RPBE at r2SCAN's lattice run on ordered Hf0.5Zr0.5O2 (Pc), defect pair of a Ga-on-Hf substitution and the H interstitial, polar orthorhombic phase, alternating Hf and Zr (001) layers, charge state -2, C1 symmetry (remark: the structure may be metastable in r2SCAN) finished: bond length H-Zr (at the defect) = 1.959 Å